Calculated properties

crystal; symmetry; system; theory; remark; substitutional energy [eV]
Ru2CoNiAl4; P4/mmm; Ir substituting for Ru (site 1 of 2), 1 in 8; PBEsol; -; -0.5
ordered Cd₀.₁₂₅Zn₀.₈₇₅Te; P3m1; Zn-site In (site 5 of 7), 1 in every 21 substituted; LDA; doubtful: it includes the strain energy of another functional's geometry; 1.2
D024 TiPt₃; P6₃/mmc; Ti-site Mg (site 2 of 2), 1 in every 12 substituted; optB88-vdW; doubtful: it includes the strain energy of another functional's geometry; 0.4
BaAg₂Bi₂; Cmme; Bi-site Au (5-fold site), 1 in every 12 substituted; PBEsol; -; 0.5
Ga₂SeTe₂; Cc; Se-site As, 1 in every 6 substituted; r2SCAN+D3(BJ)-ATM; -; 1.5
Sc4Ir3Ni; I4/mmm; Co substituting for Ir (site 1 of 2), 1 in 12; PET-OMat-S (machine-learned potential); -; 1.4
RhBiSe; P213; Pt substituting for Rh, 1 in 8; SevenNet-0 (machine-learned potential); -; 0.1
ordered Ga₀.₃₇₅Al₀.₆₂₅P₀.₆₂₅Sb₀.₃₇₅; Pmm2; Al-site Si (site 2 of 5), 1 in every 10 substituted; LDA; doubtful: it includes the strain energy of another functional's geometry; 1.3
Ba5Nb4O15; P-3m1; Re substituting for Nb (6-fold site), 1 in 4; r2SCAN+rVV10; -; 5.0
Mg5Zn3O8; P2/m; Li substituting for Mg (site 2 of 3), 1 in 10; r2SCAN; -; 3.5
V₃GaC; Cmcm; C-site Si, 1 in every 6 substituted; PET-OMAD-S (machine-learned potential); -; 3.3
ordered Ga₀.₇₅Al₀.₂₅As₀.₈₇₅Sb₀.₁₂₅; Pmm2; As-site N (site 3 of 4), 1 in every 14 substituted; r2SCAN; -; 1.0